formula	symmetry	case	functional	remark	result
ZrCp(NMe2)3 adsorbed on bare rutile SnO2(110)	-	molecular adsorbate, areal density 0.78 nm⁻²	r2SCAN+rVV10	partly dissociated, with a bond stretched by over 18%	shortest bond length between an N atom of the adsorbate and an Sn atom of the surface 2.25 Å; shortest bond length between an Zr atom of the adsorbate and an O atom of the surface 2.13 Å; largest Zr-N bond length change upon adsorption 0.473 Å; largest Zr-C bond length change upon adsorption 0.090 Å; largest C-N bond length change upon adsorption -0.063 Å
TiN(100) (bare) versus OH-terminated a-SiO<sub>2</sub> at 4.1 per nm²	-	initial uptake of (2,4-dimethylpentadienyl)(ethylcyclopentadienyl)ruthenium after the inhibitor aniline (100 Pa; a full layer wherever it stays), precursor partial pressure 10 Pa	transition-state theory on r2SCAN+rVV10 (no better than guessing on published processes)	this method missed its lab check on sticking probabilities; first steps on ideal surfaces, not a film's selectivity; one patch of a glass that a learned potential made; the slab has a lower form; this approach missed its lab check on selectivity; uptake on SiO2 is rough; uptake on TiN(100) is rough	decimal log of the ratio of uptake rates on TiN(100) and on SiO<sub>2</sub> at 250 °C -45.9; decimal log of the ratio of uptake rates on TiN(100) and on SiO<sub>2</sub> at 350 °C -39.5
LiPd2Tl	I4/mmm	r2SCAN structure	DFT (r2SCAN)	-	Fermi velocity averaged over the Fermi surface 10.7 ×10⁵ m/s
gaseous SiH3(CF3)	-	-	PBE0-D3(BJ)	-	dipole moment of the molecule, μ 2.19 D; HOMO level -9.66 eV; calculated energy difference between the LUMO and the HOMO 9.44 eV; E<sub>ZPE</sub> 101.7 kJ/mol; S°_298 313 J/(mol K); harmonic frequency of the strongest IR band 1129 cm-1
Si<sub>40</sub>O<sub>40</sub>N<sub>18</sub>C<sub>10</sub>H<sub>14</sub> model of amorphous SiOCN with 11 at.% hydrogen	-	reaction Si-N + NH3 → Si-NH2 + H-N of one molecule with one Si-N bond, one representative bond, r = 1.77 Å, attacked atom Si (neighbors O ×1, N ×2, C ×1), leaving atom N (neighbors Si ×3, angles to the bond 107°/122°)	PBE0-D3(BJ) on r2SCAN+rVV10 geometries	barely checked against measurements; the glass is a bond-switching model; other bonds change too; probably about 0.2 eV too low, to judge by coupled cluster on molecules; includes the molecule's move from another atom, where it may react more easily; leaves out any barrier to the bond's final parting	E<sub>act</sub> with respect to the molecule's most favorable state next to the bond 1.97 eV
cleavage of the OsF<sub>4</sub>–F bond in gas-phase OsF<sub>5</sub>	-	-	PBE0-D3(BJ)//ωB97X-D3(BJ)	not checked against measurements; a ground state's spin is unsure	0 K bond dissociation energy 3.11 eV
non-crystalline SiO<sub>2</sub> with 4.1 surface OH per nm²	-	reaction O-H* + SiMe3(NMe2) → O-SiMe3* + HNMe2 (first ligand exchange), 1.45 nm² surface cell	ωB97M-V//r2SCAN+rVV10 with a CCSD(T) cluster correction	not checked against measurements; one patch of a glass that a learned potential made	adsorption energy before reaction (negative if bound) -0.96 eV; energy of reaction between isolated reactants and isolated products -1.00 eV; reaction energy excluding product desorption (separated reactants to adsorbed products) -1.54 eV; desorption energy of the gaseous product 0.54 eV
Ru	P6<sub>3</sub>/mmc	under uniaxial strain perpendicular to (11-20), in-plane lattice parameters fixed	DFT (r2SCAN)	past the first instability in r2SCAN	strain energy at 12% tensile strain 252.9 meV atom⁻¹; strain energy at 15% tensile strain 360.2 meV atom⁻¹; strain energy at 18% tensile strain 472.6 meV atom⁻¹; strain energy at 21% tensile strain 586.0 meV atom⁻¹; strain energy at 24% tensile strain 697.2 meV atom⁻¹
gaseous GaH(NMe2)	-	name: (dimethylamido)hydridogallium	ωB97M-V//ωB97X-D3(BJ)	-	weight of Ga-centered 4p orbitals in the relaxed anion's excess-electron orbital 48 %; weight of Ga-centered 4s orbitals in the relaxed anion's excess-electron orbital 29 %; weight of H-centered 1s orbitals in the relaxed anion's excess-electron orbital 16 %; excess-electron orbital RMS radius (optimised anion) 2.0 Å
surface dissociation step CH<sub>3</sub>* + * → CH<sub>2</sub>* + H* on Al/Co-terminated CoAl(110)	-	-	harmonic transition-state theory on RPBE//rev-vdW-DF2	-	log10 k<sub>f</sub>(200 °C) in s⁻¹ 9.4; log10 k<sub>f</sub>(300 °C) in s⁻¹ 10.1; log10 k<sub>f</sub>(400 °C) in s⁻¹ 10.5; log10 of the backward rate constant in site⁻¹ s⁻¹ at 300 °C and unit coverages 8.2
the gas-phase dissociative electron attachment e⁻ + SF3 → SF2⁻ + F	-	-	PBE0-D3(BJ)//ωB97X-D3(BJ)	not checked against measurements	thermochemical onset at 0 K 1.02 eV
wurtzite AlN(0001) capacitor with short-circuited Nb(110) electrodes	-	t<sub>FE</sub> = 8 cation layers, Nb (bcc) strained to the FE, abrupt interfaces, single domain	LDA on r2SCAN+rVV10 geometries	the same calculation in HSE06 missed its lab check	electron barrier height for polarization directed away from the interface 1.90 eV; conduction-band offset from the electrode Fermi level (P toward the interface) 2.34 eV; E<sub>F</sub> − E<sub>V</sub> at the interface that the polarisation points away from 2.44 eV; φ<sub>Bp</sub> at the interface where P points from the film into the electrode 2.00 eV
gas-phase negative ion formation via e⁻ + GaF(OH)<sub>2</sub> → Ga(OH)<sub>2</sub> + F⁻	-	-	PBE0-D3(BJ)//ωB97X-D3(BJ)	not checked against measurements	thermochemical onset at 0 K 1.95 eV
wurtzite GaN with Ca on 8.33% of the cation sites and Hf on 8.33% of the cation sites	-	(0001) film at 0% biaxial strain, one quasi-random Ga40Ca4Hf4N48 cell, single domain	DFT (LDA)	not checked against measurements	C<sub>11</sub> 301 GPa; C<sub>12</sub> 137 GPa; C<sub>13</sub> 113 GPa; C<sub>33</sub> 301 GPa; C<sub>44</sub> 79 GPa
the gas-phase reaction HfCp2Cl2 + Si(OH)(CH3)(OSiH3)2 → Hf(OSi(CH3)(OSiH3)2)CpCl2 + CpH	-	second reactant: a molecular model of a silanol beside a methyl; surface modeled: a low-k organosilicate	transition-state theory with Eckart tunneling on ωB97M-V//ωB97X-D3(BJ)	not checked against measurements	high-pressure-limit log₁₀(reaction efficiency per collision) at 100 °C -14.0; high-pressure-limit log₁₀(reaction efficiency per collision) at 200 °C -12.8; high-pressure-limit log₁₀(reaction efficiency per collision) at 300 °C -12.0; high-pressure-limit log₁₀(reaction efficiency per collision) at 400 °C -11.4
the reaction Ti(NH)I2* + H* → Ti(NH)I* + HI* on N/Ti-terminated TiN(100)	-	-	r2SCAN+rVV10//rev-vdW-DF2	this method puts whole depositions too far uphill	reaction energy with each species adsorbed separately 2.30 eV
fluorinated β-Ga2O3(010), with 2.9 terminal F and 8.7 bridging F per nm²	-	etch step HCl(g) → Cl (on 1 Ga) + H (on 1 F) (HCl splitting its H-Cl bond, starting over Ga and O), 1.37 nm² surface cell	HSE06-D3(BJ)//r2SCAN+rVV10	the path only exchanges a proton, and ends with the molecule whole; the surface is metastable, as it has a lower form	calculated thin-slab bandgap (transition state, surface states included) 4.36 eV; calculated bandgap of the thin slab with surface states in the adsorbed-product configuration 3.96 eV
solid C2H10BN (SMILES [BH3-][NH+](C)C)	-	molecular crystal in the P21/c structure, primitive cell of 4 formula units	r2SCAN+rVV10//rev-vdW-DF2	the same calculation in rev-vdW-DF2 missed its lab check on differences between like compounds	magnitude of the static lattice energy (vibrations neglected) 81.7 kJ/mol; ΔH<sub>subl</sub> at T = 298 K 76.3 kJ/mol
gas-phase AlCl3 + SiCl3 → AlCl2 + SiCl4 abstraction transition state	-	reaction path with 2S+1 = 2	ωB97X-D3(BJ)	-	imaginary frequency magnitude 135 cm-1; Al···Si separation in the additional bonding contact between the reactants 2.95 Å; Mayer bond order of the additional Al–Si bond between the two reactants 0.29; Σq_Hirshfeld (atoms of reactant 1) -0.11 e; total spin population on the atoms of the first reactant 0.74
non-crystalline Ga-Zn oxide of metal composition Ga:Zn = 1:2	-	O atom (bonded to 1 Ga and 3 Zn; 3.38 Å from the defect) at interstitial H (charge -1; as a hydroxyl; nearest metals Ga at 2.3 Å, Zn at 2.3 Å, Zn at 2.4 Å, Zn at 2.6 Å and Zn at 2.7 Å)	LAK on r2SCAN geometries	such values missed their lab check; a learned potential made the glass; metals trap two of the electrons, and in HSE06 such forms are almost never as stable as charge +1; includes a lasting rearrangement of the glass	oxygen-17 quadrupolar coupling C_Q 1.89 MHz
second transition state in the aqueous cleavage of the Ge-Ge bond of GeHF2-GeH3 (a cluster model of germanium) by HF	-	3 further explicit waters, etchant at 1 mol/L, associative path; at this point: Ge-Ge breaks	B3LYP-D4/C-PCM	the vibrations don't confirm a saddle	germanium–germanium separation along the bond to the leaving group 3.560 Å; imaginary frequency magnitude 28 cm-1
gaseous Te(tBu)⁺	-	triplet, cation of: (tert-butyl)tellurium	PBE0-D3(BJ)//ωB97X-D3(BJ)	the singlet is spin-contaminated, so the true gap is probably about twice this	ΔE<sub>elec</sub>(singlet − triplet) 0.36 eV
manganese at the Σ13 (320)[001] symmetric tilt boundary of face-centered cubic Cu	-	most favorable segregation site, 1 solute per 0.69 nm²	DFT (r2SCAN)	-	shortest Mn-Cu distance from the solute 2.68 Å; Bader partial charge of the Mn impurity atom 0.77 e; μ<sub>Hirshfeld</sub>(Mn solute) 4.13 μ_B; volume of the Voronoi polyhedron around the Mn solute 14.0 Å3
an isolated pair of neutral Ar and Au atoms	-	lowest electronic state found, head-on collision, by centre-of-mass energy	scalar-relativistic r2SCAN	not checked against measurements	apsis of the collision at 1 eV 2.163 Å; apsis of the collision at 3 eV 1.909 Å; apsis of the collision at 10 eV 1.634 Å; apsis of the collision at 30 eV 1.378 Å; apsis of the collision at 100 eV 1.093 Å; apsis of the collision at 300 eV 0.854 Å